At the DFT-r2SCAN level, cesium aluminum gallium hydride (Cs2AlGaH4) [Pm, monoclinic] shows an average volume per atom of 23.1 Å³ per atom.
At the N12 level, francium silver antimonide (Fr3Ag3Sb2) [R-3m, rhombohedral] shows an average volume per atom of 38.3 Å³ per atom.